compound, symmetry, case, functional, remark, isotropic hyperfine coupling constant of ⁶⁷Zn [MHz], b(⁶⁷Zn) (hyperfine convention A∥ = a + 2b) [MHz]
wurtzite zinc oxide, P6_3mc, "substitutional Sb on the Zn site, charge +2, spin 1/2, about C3v symmetry, nucleus: Zn with 4 O at 1.93 to 2.09 Å, 3.35 Å from the atom with the most spin, mean of 3 alike", DD-PBE0 on HSE06 geometries, this charge is never the stable one; the isotropic part lacks core polarization, 0.89, 0.32